DFT results

Formula & Symmetry & Method & Remark & Formation energy from the elements [eV atom⁻¹] \\
\hline
PbGeCSi & P3m1, trigonal & optB88-vdW & doubtful: it includes the strain energy of another functional's geometry & 0.61 \\
LuNi$_{2}$B$_{2}$C & I4/mmm, tetragonal & DFT-PBE & - & -0.52 \\